Computed values

| Compound | Space group | Case | Method | Remark | Surface energy [J/m²] |
|---|---|---|---|---|---|
| ScFe6Ge6 | P6/mmm, no. 191 | (10-11) face, 7.5 Å film | r2SCAN | not the ground state | 1.43 |
| MgYPd | P-62m, no. 189 | (10-10) face, 12.8 Å film | r2SCAN | - | 1.22 |